At the DFT-LDA level, neutral V_C in simple hexagonal graphite (C) (72-atom cell) (remark: doubtful) shows a cell spin magnetic moment of 0.287 Bohr magnetons and a maximum site-projected spin moment of 0.069 Bohr magnetons.

At the MS0 level, P substituting for O in La2C2N4O (C2/c) (1 in 6) shows a cell spin magnetic moment of 1 Bohr magnetons and a maximum site-projected spin moment of 0.309 Bohr magnetons.

According to DFT (PBEsol), neutral V_Cs (8-fold site) in Cs3NbO8 (I-42m) (24-atom cell) has a cell spin magnetic moment of 1 Bohr magnetons and a maximum site-projected spin moment of 0.079 Bohr magnetons.

At the r²SCAN+D3(BJ)-ATM level, Si_Sn in VPd9Sn2 (P4/mmm) (1 in 4) (remark: doubtful) shows a cell spin magnetic moment of 2.571 Bohr magnetons.

According to r²SCAN+D3(BJ), neutral V_Cs in Dion–Jacobson CsBiNb2O7 (44-atom cell) has a cell spin magnetic moment of 1 Bohr magnetons and a maximum site-projected spin moment of 0.180 Bohr magnetons.

At the DFT-LDA level, Cr_Si (site 5 of 5) in 15R-SiC (1 in 35) shows a cell spin magnetic moment of 2 Bohr magnetons and a maximum site-projected spin moment of 1.805 Bohr magnetons.

At the r2SCAN meta-GGA level, Ge_Te in wurtzite MgTe (1 in 18) shows a cell spin magnetic moment of 2 Bohr magnetons and a maximum site-projected spin moment of 0.704 Bohr magnetons.

According to DFT (PBEsol), Co_Cu in Cu2ZnGeTe4 (I-42m) (1 in 8) (remark: doubtful: the moment doesn't fit the electron count, so bands are partly filled on this k-mesh) has a cell spin magnetic moment of 1.444 Bohr magnetons and a maximum site-projected spin moment of 1.245 Bohr magnetons.

At the DFT (PBEsol) level, Cu_Co in Mn2CoAl (F-43m) (25% Cu) (remark: doubtful: the moment doesn't fit the electron count, so bands are partly filled on this k-mesh) shows a cell spin magnetic moment of 7.6 Bohr magnetons and a maximum site-projected spin moment of 2.474 Bohr magnetons.

According to DFT-LDA, Fe_Mo (site 2 of 2) in Zn3Mo2O9 (P21/m) (1 in 4) has a cell spin magnetic moment of 2 Bohr magnetons and a maximum site-projected spin moment of 1.322 Bohr magnetons.

At the TASK level, Ni_Zn in trirutile ZnTa2O6 (1 in 4) shows a cell spin magnetic moment of 2.001 Bohr magnetons and a maximum site-projected spin moment of 1.720 Bohr magnetons.

At the r²SCAN+rVV10 level, Fe_Co in BaCo2F6 (P-31m) (1 in 6) shows a cell spin magnetic moment of 19 Bohr magnetons and a maximum site-projected spin moment of 3.600 Bohr magnetons.

At the HSE06 hybrid DFT level, a neutral Rb vacancy in Rb2MgCdF6 (Fm-3m) (30-atom cell) shows a cell spin magnetic moment of 1 Bohr magnetons.

At the GAM level, Be_Li (site 2 of 2) in Föppl-structure LiO (1 in 16) shows a cell spin magnetic moment of 1 Bohr magnetons and a maximum site-projected spin moment of 0.394 Bohr magnetons.

At the r2SCAN meta-GGA level, Re_Mg in MgO (Fm-3m) (1 in 27) shows a cell spin magnetic moment of 1 Bohr magnetons.

At the r²SCAN+rVV10 level, Sn substituting for Mn in MnPS3 (C2/m) (1 in 6) shows a cell spin magnetic moment of 5.001 Bohr magnetons and a maximum site-projected spin moment of 4.403 Bohr magnetons.